{"compound": "Hf3RhPd2Al3", "space_group": "P-62m", "method": "DFT (r2SCAN)", "wavelength (dip in reflectance) [nm]": 470, "reflectance (dip in reflectance) [%]": 41}
{"compound": "HfCuBi", "space_group": "I4/mmm", "method": "r2SCAN+rVV10", "colour CIELAB (L*)": 79, "colour CIELAB (a*)": 3, "colour CIELAB (b*)": 0.00, "colour CIELAB (C*)": 3}
{"compound": "PdCuRbS₅", "space_group": "P2₁/m, #11", "method": "DFT (r2SCAN)", "quadrupole coupling size (Cu) [MHz]": 12.8, "highest NQR line (Cu) [MHz]": 6.41}
{"compound": "GaAgLa₂Te₅", "space_group": "Cmc2₁, #36", "method": "hybrid DFT (HSE06)", "calculated least direct gap [eV]": 1.03, "calculated band gap with spin-orbit coupling [eV]": 0.82, "calculated least direct gap with spin-orbit coupling [eV]": 0.92}